First-principles data

(Y, Ga)-codoped Hf0.5Zr0.5O2 in the antipolar Pbca structure (6.25% and 6.25% cation substitution, respectively, with compensating vacancies at 3.12% of O sites), no applied stress, one SQS realization with cell contents Hf14Zr14Y2Ga2O62 by r2SCAN+rVV10 (remark: not checked against measurements) → computed bandgap energy (counting any defect levels) 4.14 eV